Simulation summary

| formula | space group | method | optical dielectric constant (real part, 633 nm) | optical dielectric constant (imaginary part, 633 nm) |
|---|---|---|---|---|
| PdPt3Ga4 | R3 | r²SCAN | 8.9 | 19 |